Within GGA-PBEsol, the polar Pca2₁ phase of Hf$_{0.5}$Zr$_{0.5}$O$_{2}$ with 6.25 cat.% Gd and compensating vacancies on 1.56% of O sites ((111) film at -3% biaxial strain, one quasi-random Hf15Zr15Gd2O63 cell, single domain, axis 1 the long one and 3 along the polarization as counted from fluorite) (remark: not checked against measurements) is found to have a stiffness tensor element c$_{44}$ of 78 GPa, a stiffness tensor element c$_{55}$ of 75 GPa and a stiffness tensor element c$_{66}$ of 115 GPa.